We ran SevenNet-l3i5 (machine-learned potential) on PbTiO$_{3}$ (lead(II) titanate) (Amm2) and found that its ω$_{max}$(Γ) of the simulation cell is 763.1 cm^-1.

We ran DFT (PBE) on ordered Ba$_{0.75}$Sr$_{0.25}$S (Pm$\bar{3}$m) and found that its ω$_{max}$(Γ) of the simulation cell is 185.9 cm^-1 and its enthalpy of mixing ΔH$_{mix}$ from the Fm$\bar{3}$m end members SrS and BaS is 23.27 meV atom⁻¹.

We ran DFT (PBEsol) on ordered Si$_{0.75}$Ge$_{0.25}$O$_{2}$ (P1) and found that its ω$_{max}$(Γ) of the simulation cell is 1158 cm^-1 and its enthalpy of mixing ΔH$_{mix}$ from the P1 end members SiO$_{2}$ and GeO$_{2}$ is 5.347 meV atom⁻¹.

When KNaBi8O12I2 (Immm) is calculated with DFT (PBEsol), the ω$_{max}$(Γ) of the simulation cell is 660.7 cm^-1.

We ran DFT (PBEsol) on ZrGeSi$_{4}$O$_{12}$ (C222) and found that its ω$_{max}$(Γ) of the simulation cell is 1212 cm^-1.

We ran PET-MAD-S 1.6 (machine-learned potential) on ordered Si$_{0.875}$Ge$_{0.125}$ (P$\bar{4}$3m) and found that its ω$_{max}$(Γ) of the simulation cell is 499.0 cm^-1 and its mixing energy relative to Ge and Si in the Fd$\bar{3}$m structure is 0.622 meV atom⁻¹.

We ran PET-MAD-S 1.6 (machine-learned potential) on PbSiGe$_{2}$ (P$\bar{4}$m2) and found that its ω$_{max}$(Γ) of the simulation cell is 354.7 cm^-1 and its enthalpy of mixing ΔH$_{mix}$ from the F$\bar{4}$3m end members SiGe and PbGe is 68.40 meV atom⁻¹.

We ran DFT (r2SCAN) on 3C-carborundum (F$\bar{4}$3m) and found that its ω$_{max}$(Γ) of the simulation cell is 833.3 cm^-1.

We ran DFT (r2SCAN) on CsRbSb2O6 (Fm-3m) and found that its ω$_{max}$(Γ) of the simulation cell is 690.4 cm^-1 and its enthalpy of mixing ΔH$_{mix}$ from the Pm$\bar{3}$m end members CsSbO$_{3}$ and RbSbO$_{3}$ is 9.379 meV atom⁻¹.

When a sheet of Al3BN4 is calculated with DFT (LDA), the ω$_{max}$(Γ) of the simulation cell is 1060 cm^-1.

When Pb2ZrRuO6 (I4/m) is calculated with MACE-MPA-0 (machine-learned potential), the ω$_{max}$(Γ) of the simulation cell is 713.0 cm^-1.

We ran MACE-MPA-0 (machine-learned potential) on SnC$_{2}$Si$_{2}$ (Cm) and found that its ω$_{max}$(Γ) of the simulation cell is 829.1 cm^-1.

We ran DFT (r2SCAN) on MgIn$_{2}$Sn (Cmmm) and found that its ω$_{max}$(Γ) of the simulation cell is 179.2 cm^-1.

When Ag$_{8}$S$_{3}$O (F$\bar{4}$3m) is calculated with SevenNet-l3i5 (machine-learned potential), the ω$_{max}$(Γ) of the simulation cell is 393.9 cm^-1.

When Ge$_{2}$Bi$_{2}$Te$_{5}$ (Cm) is calculated with PET-OMAD-S (machine-learned potential), the ω$_{max}$(Γ) of the simulation cell is 160.2 cm^-1.

When NaLi3H4 (Pm-3m) is calculated with DFT (PBEsol), the ω$_{max}$(Γ) of the simulation cell is 1143 cm^-1 and the enthalpy of mixing ΔH$_{mix}$ from the Fm$\bar{3}$m end members LiH and NaH is 57.98 meV atom⁻¹.

When Ag$_{6}$Pb$_{6}$Au$_{2}$BiSb (Amm2) is calculated with PET-OMat-S (machine-learned potential), the ω$_{max}$(Γ) of the simulation cell is 130.3 cm^-1.

When PbMg5TeSSe4 (Cm, monoclinic) is calculated with PET-OMat-S+D3(BJ) (machine-learned potential), the ω$_{max}$(Γ) of the simulation cell is 349.5 cm^-1.

We ran PW91 on ZnCdTe2 (P-4m2) and found that its ω$_{max}$(Γ) of the simulation cell is 161.1 cm^-1 and its enthalpy of mixing ΔH$_{mix}$ from the F$\bar{4}$3m end members ZnTe and CdTe is 11.13 meV atom⁻¹.

When ZnCdO2 (P4/mmm) is calculated with PBE+D4, the ω$_{max}$(Γ) of the simulation cell is 470.8 cm^-1.

When Li2TiO3 (C2/c) is calculated with DFT (PBEsol), the ω$_{max}$(Γ) of the simulation cell is 703.4 cm^-1.

We ran DFT (PBE) on ordered In0.5Ga0.5AlPN (Pm, monoclinic) and found that its ω$_{max}$(Γ) of the simulation cell is 548.0 cm^-1 and its enthalpy of mixing ΔH$_{mix}$ from the Pm end members InGaAl$_{2}$N$_{4}$ and InGaAl$_{2}$P$_{4}$ is 207.0 meV atom⁻¹.

When a two-dimensional crystal of HfSTe is calculated with DFT (PBEsol), the ω$_{max}$(Γ) of the simulation cell is 293.6 cm^-1.

We ran PBE+D3(BJ) on zinc-blende indium monoarsenide (F$\bar{4}$3m) (remark: doubtful) and found that its ω$_{max}$(Γ) of the simulation cell is 212.9 cm^-1.